First-principles data

Calculations on a (010) slab of KNb3O8 (potassium triniobate) (space group Cmcm) (K termination above 2 O) with r²SCAN yield a perpendicular relaxation of the outermost potassium atoms away from the slab's central plane of -0.50 Å.
With r²SCAN, we obtain for the (111) Co3CdN surface (space group Pm-3m) (a half-occupied layer of N termination above Co3Cd) a perpendicular relaxation of the outermost nitrogen atoms away from the slab's central plane of -0.21 Å.
With r²SCAN, we obtain for a (0001) slab of NiGe (nickel germanide) (space group P6_3/mmc) (a half-occupied layer of Ni termination above Ge) a perpendicular relaxation of the outermost nickel atoms away from the slab's central plane of -0.04 Å.
Calculations on the (110) Sc5Sb4Te surface (space group I4/m) (a half-occupied layer of ScTe termination above ScSb) with r²SCAN+rVV10 yield a perpendicular relaxation of the outermost scandium atoms away from the slab's central plane of -0.33 Å and a perpendicular relaxation of the outermost tellurium atoms away from the slab's central plane of 0.15 Å.